polar orthorhombic (Pca21) ZrO2 with La on 6.25% of the cation sites and Nb on 6.25% of the cation sites, stress-free, one quasi-random Zr28La2Nb2O64 cell by HSE06 (remark: not checked against measurements) -> computed VBM–CBM gap (counting any defect levels) 4.8 eV